r2SCAN+rVV10 run on amorphous As10Se60Te30 (remark: a learned potential made the glass; its conductivities tend to be high) finished: Cahill-Pohl minimum thermal conductivity at 300 K = 0.24 W/m-K, high-temperature minimum thermal conductivity (Cahill model) = 0.24 W/m-K, longitudinal speed of sound = 2.09 km/s, shear sound velocity = 1.11 km/s
r2SCAN+rVV10 run on melt-quenched amorphous Hf–Ba–O–N (26.8 at.% Hf, 14.4 at.% Ba, 40.6 at.% O and 18.2 at.% N) (remark: a learned potential made the glass) finished: Cahill-Pohl minimum thermal conductivity at 300 K = 0.64 W/m-K, high-temperature minimum thermal conductivity (Cahill model) = 0.68 W/m-K, longitudinal speed of sound = 3.88 km/s, shear sound velocity = 1.99 km/s
r2SCAN+rVV10 run on amorphous Nb50La35Hf15 oxide (remark: a learned potential made the glass) finished: Cahill-Pohl minimum thermal conductivity at 300 K = 0.80 W/m-K, high-temperature minimum thermal conductivity (Cahill model) = 0.88 W/m-K, longitudinal speed of sound = 4.57 km/s, shear sound velocity = 2.32 km/s
r2SCAN+rVV10 run on melt-quenched amorphous SiN:H (79 at.% Si, 16 at.% N and 5 at.% H, ρ = 2.418 g/cm³) (remark: a learned potential made the glass) finished: Cahill-Pohl minimum thermal conductivity at 300 K = 1.1 W/m-K, high-temperature minimum thermal conductivity (Cahill model) = 1.4 W/m-K, longitudinal speed of sound = 7.88 km/s, shear sound velocity = 4.52 km/s
r2SCAN+rVV10 run on amorphous Ta59Nb41 oxide (remark: a learned potential made the glass) finished: Cahill-Pohl minimum thermal conductivity at 300 K = 0.73 W/m-K, high-temperature minimum thermal conductivity (Cahill model) = 0.78 W/m-K, longitudinal speed of sound = 3.92 km/s, shear sound velocity = 2.22 km/s
r2SCAN+rVV10 run on melt-quenched amorphous Si–Li–O (26.7 at.% Si, 13.2 at.% Li and 60.1 at.% O) (remark: a learned potential made the glass) finished: Cahill-Pohl minimum thermal conductivity at 300 K = 1.1 W/m-K, high-temperature minimum thermal conductivity (Cahill model) = 1.3 W/m-K, longitudinal speed of sound = 5.84 km/s, shear sound velocity = 3.51 km/s
r2SCAN+rVV10 run on amorphous In53Ga28Sn12Hf7 oxide (remark: a learned potential made the glass) finished: Cahill-Pohl minimum thermal conductivity at 300 K = 0.93 W/m-K, high-temperature minimum thermal conductivity (Cahill model) = 1.0 W/m-K, longitudinal speed of sound = 5.01 km/s, shear sound velocity = 2.59 km/s
r2SCAN+rVV10 run on melt-quenched amorphous Hf–Zr–La–Ti–O (10.7 at.% Hf, 10 at.% Zr, 7.3 at.% La, 6.6 at.% Ti and 65.5 at.% O) (remark: a learned potential made the glass) finished: Cahill-Pohl minimum thermal conductivity at 300 K = 0.94 W/m-K, high-temperature minimum thermal conductivity (Cahill model) = 1.1 W/m-K, longitudinal speed of sound = 5.21 km/s, shear sound velocity = 2.67 km/s
r2SCAN+rVV10 run on melt-quenched amorphous GeSiTe (atomic ratio Ge:Si:Te = 11:23:66) (remark: a learned potential made the glass; its conductivities tend to be high) finished: Cahill-Pohl minimum thermal conductivity at 300 K = 0.24 W/m-K, high-temperature minimum thermal conductivity (Cahill model) = 0.24 W/m-K, longitudinal speed of sound = 2.22 km/s, shear sound velocity = 1.22 km/s
r2SCAN+rVV10 run on melt-quenched amorphous Ti–Hf–O (24.3 at.% Ti, 9 at.% Hf and 66.7 at.% O) (remark: a learned potential made the glass) finished: Cahill-Pohl minimum thermal conductivity at 300 K = 1.1 W/m-K, high-temperature minimum thermal conductivity (Cahill model) = 1.2 W/m-K, longitudinal speed of sound = 5.45 km/s, shear sound velocity = 2.98 km/s
r2SCAN+rVV10 run on melt-quenched amorphous Hf–Ti–Zr–O (26.3 at.% Hf, 4 at.% Ti, 3 at.% Zr and 66.7 at.% O) (remark: a learned potential made the glass) finished: Cahill-Pohl minimum thermal conductivity at 300 K = 0.96 W/m-K, high-temperature minimum thermal conductivity (Cahill model) = 1.1 W/m-K, longitudinal speed of sound = 4.96 km/s, shear sound velocity = 2.59 km/s
r2SCAN+rVV10 run on amorphous Si64Mg36 oxide (remark: a learned potential made the glass) finished: Cahill-Pohl minimum thermal conductivity at 300 K = 1.1 W/m-K, high-temperature minimum thermal conductivity (Cahill model) = 1.3 W/m-K, longitudinal speed of sound = 6.17 km/s, shear sound velocity = 3.57 km/s
r2SCAN+rVV10 run on melt-quenched amorphous SbTeSe (atomic ratio Sb:Te:Se = 25:21:54) (remark: a learned potential made the glass; its conductivities tend to be high) finished: Cahill-Pohl minimum thermal conductivity at 300 K = 0.25 W/m-K, high-temperature minimum thermal conductivity (Cahill model) = 0.26 W/m-K, longitudinal speed of sound = 2.22 km/s, shear sound velocity = 1.19 km/s
r2SCAN+rVV10 run on melt-quenched amorphous SiB2C2.263 (ρ = 2.527 g/cm³) (remark: a learned potential made the glass) finished: Cahill-Pohl minimum thermal conductivity at 300 K = 1.7 W/m-K, high-temperature minimum thermal conductivity (Cahill model) = 3.1 W/m-K, longitudinal speed of sound = 11.4 km/s, shear sound velocity = 6.85 km/s
r2SCAN+rVV10 run on melt-quenched amorphous SiC0.562 (ρ = 2.368 g/cm³) (remark: a learned potential made the glass) finished: Cahill-Pohl minimum thermal conductivity at 300 K = 1.3 W/m-K, high-temperature minimum thermal conductivity (Cahill model) = 1.7 W/m-K, longitudinal speed of sound = 8.47 km/s, shear sound velocity = 5.32 km/s
r2SCAN+rVV10 run on amorphous Ge45Sb25Te30 (remark: a learned potential made the glass; its conductivities tend to be high) finished: Cahill-Pohl minimum thermal conductivity at 300 K = 0.33 W/m-K, high-temperature minimum thermal conductivity (Cahill model) = 0.34 W/m-K, longitudinal speed of sound = 2.78 km/s, shear sound velocity = 1.57 km/s